Simulation summary

Crystal & Symmetry & System & Theory & Remark & Substitution energy [eV] \\
\hline
HfZrGe$_{2}$O$_{8}$ & I$\bar{4}$m2 & Sb substituting for Ge (site 1 of 2), sublattice concentration 1/6 & SevenNet-l3i5+D3(BJ) (machine-learned potential) & - & 2.59 \\
B1 HfN & - & S substituting for N, sublattice concentration 1/16 & MACE-MPA-0 (machine-learned potential) & - & 2.47 \\
W$_{2}$GeSi$_{3}$ & Cmmm & vanadium substituting for W (next to 10 Si), sublattice concentration 1/8 & PBE & doubtful: it includes the strain energy of another functional's geometry & -0.46 \\
CrFeB$_{4}$ & P$\bar{6}$m2 & Ni substituting for Fe, sublattice concentration 1/4 & WC & doubtful: it includes the strain energy of another functional's geometry & 0.87 \\
orthorhombic Ca2Si & Pnma & Na substituting for Ca (4-fold site), 1 in 16 & r²SCAN & doubtful: it includes the strain energy of another functional's geometry & 1.19 \\
CoSi$_{2}$ & I4/mmm & Ge substituting for Si, doped at 1 in 16, biaxially strained by +1% in the (001) plane & PBE & doubtful: it includes the strain energy of another functional's geometry & 0.69 \\
Bi$_{2}$TeSe & P3m1 & I substituting for Se (site 1 of 3), sublattice concentration 1/9 & r2SCAN+D4 & doubtful: it includes the strain energy of another functional's geometry & 0.42 \\
Sn$_{2}$S$_{3}$Se & Ima2 & Bi substituting for Sn (next to 4 S and 2 Se), sublattice concentration 1/8 & PET-OMat-S (machine-learned potential) & - & 0.84 \\
anatase-type ZrO$_{2}$ & - & La substituting for Zr, sublattice concentration 1/18 & r²SCAN & - & 4.19 \\
Fe6PtNi & Fm-3m & Pd substituting for Ni, 1 in 4 & PBE & - & -0.11 \\
LiPd4AgAl2 & R-3m & Ni substituting for Ag, 1 in 4 & PET-OMat-S (machine-learned potential) & - & -0.17 \\
TaMo$_{4}$ & I4/m & Ti substituting for Ta, sublattice concentration 1/5 & LDA & doubtful & -0.22 \\